Calculated properties

Formula & System & Functional & Remark & Result \\
\hline
amorphous SiO$_{2}$ surface bearing 4.1 OH groups per nm² & reaction O-H* + HfCl4 → O-HfCl3* + HCl at a full inhibitor layer of benzotriazole (bound by benzotriazole + OH* → C6H4N3* + H2O; 2.1 per nm²), cell footprint 1.45 nm², gas pressure set to 10 Pa & transition-state theory on r2SCAN+rVV10 & not checked against measurements; one patch of a glass that a learned potential made; the slab has a lower form; with estimated vibrations & E$_{a}$(from adsorbed state, 250 °C) in the Arrhenius rate law 0.85 eV; log₁₀ of the Arrhenius prefactor for the surface reaction starting from the adsorbed state, in s⁻¹, at 250 °C 13.1; log10 of the forward rate constant from the adsorbed state (s⁻¹) at 250 °C 4.9; log10 of the reaction probability at 250 °C -1.7 \\
clean Ru(0001) & reaction RuCpEt(CO)2 → C9H9O2Ru* + H* (by C-H scission; RuCpEt(CO)2 = dicarbonyl(cyclopentadienyl)(ethyl)ruthenium) at a full inhibitor layer of acetic acid (bound by AcOH → C2H3O2* + ½ H2; 7.6 per nm²), less one molecule per cell,, cell footprint 1.57 nm², gas pressure set to 10 Pa & transition-state theory on optB88-vdW//r2SCAN+rVV10 & not checked against measurements; with estimated vibrations & E$_{a}$(from adsorbed state, 250 °C) in the Arrhenius rate law 1.11 eV; log10 of the forward rate constant from the adsorbed state (s⁻¹) at 250 °C 0.4; log10 of the reaction probability at 250 °C -12.5 \\
a-Si$_{3}$N$_{4}$ surface bearing 4.3 NH$_{2}$ groups and 4.3 NH groups per nm² & reaction Mo(cht)(CO)3 → Mo(cht)(CO)2* + CO (Mo(cht)(CO)3 = tricarbonyl(cycloheptatriene)molybdenum) at a full inhibitor layer of butanal (bound by butanal → C4H8O*; 0.9 per nm²), cell footprint 1.16 nm², gas pressure set to 10 Pa & transition-state theory on HSE06-D3(BJ)//r2SCAN+rVV10 & not checked against measurements; an unconfirmed saddle; its edge-sharing tetrahedra may be unusually reactive; one patch of a glass that a learned potential made; the slab has a lower form; with estimated vibrations & E$_{a}$(from adsorbed state, 250 °C) in the Arrhenius rate law 1.45 eV; log10 of the forward rate constant from the adsorbed state (s⁻¹) at 250 °C -1.5; decadic logarithm of the reverse reaction rate constant, k in s⁻¹, at 250 °C 4.5; log10 of the reaction probability at 250 °C -10.8 \\
amorphous Al$_{2}$O$_{3}$ surface bearing 7.2 OH groups per nm² & reaction [C6H6N]* + Mo(PhEt)2 → [C6H6N]Mo(PhEt)* + PhEt (Mo(PhEt)2 = bis(ethylbenzene)molybdenum) at a full inhibitor layer of aniline (bound by aniline + OH* → C6H6N* + H2O; 4.5 per nm²), cell footprint 1.11 nm², gas pressure set to 10 Pa & transition-state theory on r2SCAN+rVV10 & not checked against measurements; crowded by its periodic images; from a constrained structure, not a true saddle; one patch of a glass that a learned potential made; the slab has a lower form; with estimated vibrations & E$_{a}$(from adsorbed state, 250 °C) in the Arrhenius rate law 4.29 eV; log₁₀ of the Arrhenius prefactor for the surface reaction starting from the adsorbed state, in s⁻¹, at 250 °C 12.2; log10 of the forward rate constant from the adsorbed state (s⁻¹) at 250 °C -29.1 \\